Computed values

When C incorporated on the N sublattice (CN) (site 3 of 8) in Y<sub>2</sub>Sc<sub>5</sub>InN<sub>8</sub> (No. 160) (1 out of 24) is calculated with r2SCAN+D3(BJ), the total spin magnetic moment of the cell is 1 μB and the largest local spin magnetic moment μ<sub>spin</sub> is 0.558 μB.
When Cl substituting for Se in CdInAlSe4 (I-4) (1 in 20) is calculated with GGA-PBEsol (remark: doubtful), the total spin magnetic moment of the cell is 0.250 μB and the largest local spin magnetic moment μ<sub>spin</sub> is 0.060 μB.
We ran GGA-PBEsol on Ir incorporated on the Si sublattice (IrSi) (site 2 of 5) in 15R-silicon carbide (1 out of 20) (remark: doubtful) and found that its total spin magnetic moment of the cell is 0.219 μB and its largest local spin magnetic moment μ<sub>spin</sub> is 0.060 μB.
We ran MS-PBEl on Ir incorporated on the Nb sublattice (IrNb) in cubic double perovskite strontium aluminum niobate (1 out of 4) and found that its total spin magnetic moment of the cell is 2 μB and its largest local spin magnetic moment μ<sub>spin</sub> is 1.073 μB.
When Cl incorporated on the O sublattice (Cl<sub>O</sub>) (2-fold site) in nickel pyrovanadate (Ni<sub>2</sub>V<sub>2</sub>O<sub>7</sub>) (No. 12) (1 out of 21) is calculated with r²SCAN, the total spin magnetic moment of the cell is 13 μB and the largest local spin magnetic moment μ<sub>spin</sub> is 1.675 μB.
We ran HISS on a neutral W vacancy in VW4O12 (I4/mmm) (34-atom cell) (remark: doubtful) and found that its total spin magnetic moment of the cell is 1.16 μB and its largest local spin magnetic moment μ<sub>spin</sub> is 0.599 μB.
When a neutral H monovacancy (VH) in H<sub>3</sub>SBr (No. 160) (35-atom simulation cell) is calculated with SCAN+rVV10, the total spin magnetic moment of the cell is 0.998 μB and the largest local spin magnetic moment μ<sub>spin</sub> is 0.365 μB.
When vanadium incorporated on the Cr sublattice in Sc<sub>2</sub>CrIr<sub>5</sub>B<sub>2</sub> (No. 127) (1 out of 4) is calculated with N12 (remark: doubtful), the total spin magnetic moment of the cell is 8.95 μB.
When Au incorporated on the Hg sublattice (AuHg) in CdHgS<sub>2</sub> (No. 166) (1 out of 7) is calculated with M05 (remark: doubtful), the total spin magnetic moment of the cell is 0.250 μB and the largest local spin magnetic moment μ<sub>spin</sub> is 0.028 μB.
We ran HSEsol on Ni incorporated on the Cu sublattice (NiCu) in Mg<sub>2</sub>IrCuO<sub>6</sub> (No. 146) (1 out of 4) and found that its total spin magnetic moment of the cell is 1 μB and its largest local spin magnetic moment μ<sub>spin</sub> is 1.613 μB.
When As incorporated on the Ge sublattice (AsGe) (site 3 of 3) in triclinic CaGe<sub>2</sub>O<sub>5</sub> (1 out of 8) is calculated with GGA-PBEsol, the total spin magnetic moment of the cell is 0.944 μB and the largest local spin magnetic moment μ<sub>spin</sub> is 0.222 μB.
We ran r²SCAN on a neutral N monovacancy (VN) (site 4 of 6) in Ga<sub>2</sub>AlN<sub>3</sub> (No. 6) (48-atom simulation cell) and found that its total spin magnetic moment of the cell is 1 μB and its largest local spin magnetic moment μ<sub>spin</sub> is 0.100 μB.
We ran r2SCAN+D3(BJ)-ATM on Se incorporated on the Br sublattice (SeBr) in YHBrI (No. 186) (1 out of 8) (remark: doubtful) and found that its total spin magnetic moment of the cell is 0.905 μB and its largest local spin magnetic moment μ<sub>spin</sub> is 0.374 μB.
When the neutral Po self-interstitial (Po<sub>i</sub>) in zinc-blende beryllium polonide (32-atom simulation cell) is calculated with r²SCAN, the total spin magnetic moment of the cell is 2 μB and the largest local spin magnetic moment μ<sub>spin</sub> is 0.423 μB.
When Au incorporated on the Si sublattice (AuSi) in zinc silicate-II (1 out of 4) is calculated with r²SCAN, the total spin magnetic moment of the cell is 1 μB and the largest local spin magnetic moment μ<sub>spin</sub> is 0.290 μB.
When a neutral Rb monovacancy (VRb) in Rb<sub>2</sub>Zn<sub>3</sub>O<sub>4</sub> (No. 15) (36-atom simulation cell) is calculated with r²SCAN (remark: doubtful: the moment doesn't fit the electron count, so bands are partly filled on this k-mesh), the total spin magnetic moment of the cell is 0.774 μB and the largest local spin magnetic moment μ<sub>spin</sub> is 0.069 μB.